First-principles data

When an O vacancy with Mg in place of Hf beside it near the interface of monoclinic HfO2(001) on amorphous SiO2 (distance to interface 1 = 0.7 Å, in m-HfO2) is calculated with TASK (remark: one site in one model; the same calculation in HSE06 missed its lab check), the trap level Et(0/-1) above EV of monoclinic HfO2 is 4.78 eV.